## Ni3Si in Pm-3m, at 1.5 GPa
DFT-PBE results
remark: doubtful
density of states within about 0.2 eV of the Fermi energy: 0.458 states/eV per atom

## L12 PdCu₃ in Pm3̄m, +1.6% biaxial strain in the (001) plane, other dimensions held
DFT-PBEsol results
density of states within about 0.2 eV of the Fermi energy: 0.390 states/eV per atom
direction-averaged Drude plasma frequency: 6.847 eV
Drude plasma frequency for light polarized in the basal plane: 6.795 eV
intraband plasma energy for polarisation parallel to the c axis: 6.949 eV
directionally averaged resistivity–mean free path product: 8.155 10⁻¹⁶ Ω m²
basal-plane ρλ: 8.171 10⁻¹⁶ Ω m²